First-principles data

At the DFT-PBEsol level, a neutral In vacancy (site 4 of 6) in In6AlP6As in #160 (42-atom cell) (remark: doubtful: it relaxed to a cell whose proportions differ from the given one's by over 8%) shows a total spin moment per cell of 0.954 μB and a highest spin magnetic moment among all atomic sites of 0.255 μB.

At the DFT-PBEsol level, substitutional Zn on the As site (3-fold site) in Ca3Cu2Mn2As4 in #164 (1 in 12) (remark: doubtful) shows a total spin moment per cell of 0.320 μB.

At the DFT-r2SCAN level, a neutral Ni vacancy in CoNiCu2 in P3m1 (36-atom cell) (remark: doubtful) shows a total spin moment per cell of 21.97 μB.

At the DFT-HSE06 level, neutral interstitial As in In2AlPAs2 in #1 (24-atom cell) (remark: doubtful) shows a total spin moment per cell of 0.000 μB and a highest spin magnetic moment among all atomic sites of 0.000 μB.

According to r²SCAN+rVV10, substitutional Cd on the Tl site in Tl2ReCl6 in #225 (1 in 8) (remark: not the ground state; doubtful) has a total spin moment per cell of 11 μB and a highest spin magnetic moment among all atomic sites of 1.985 μB.

At the DFT-PBEsol level, P substituting for O (4-fold site) in La2MoO6 in I41/acd (1 in 24) (remark: doubtful) shows a total spin moment per cell of 0.232 μB and a highest spin magnetic moment among all atomic sites of 0.032 μB.

At the DFT-PBEsol level, a neutral Pt antisite on the Ni site (site 1 of 2) in PtNi6Ge in #187 (24-atom cell) (remark: doubtful) shows a total spin moment per cell of 4.29 μB.

According to vdW-DF-C09, substitutional Fe on the Cd site in B1 cadmium sulphide (1 in 27) (remark: doubtful: the moment doesn't fit the electron count, so bands are partly filled on this k-mesh) has a total spin moment per cell of 4.75 μB and a highest spin magnetic moment among all atomic sites of 3.673 μB.

According to DFT (LDA), a neutral Sn antisite on the Te site in SrSnSeTe in #25 (32-atom cell) (remark: doubtful: the moment doesn't fit the electron count, so bands are partly filled on this k-mesh) has a total spin moment per cell of 1 μB and a highest spin magnetic moment among all atomic sites of 0.581 μB.

According to OFR2, substitutional Ta on the Zr site in Ruddlesden-Popper Ba2ZrO4 in #139 (1 in 5) (remark: doubtful) has a total spin moment per cell of 0.107 μB and a highest spin magnetic moment among all atomic sites of 0.034 μB.

According to r²SCAN-L, substitutional P on the O site in scheelite-type yttrium orthovanadate (1 in 16) has a total spin moment per cell of 1 μB and a highest spin magnetic moment among all atomic sites of 0.327 μB.

According to HLE16, a neutral Cs vacancy in CsRhSe2 in P-3m1 (36-atom cell) (remark: doubtful) has a total spin moment per cell of 0.988 μB.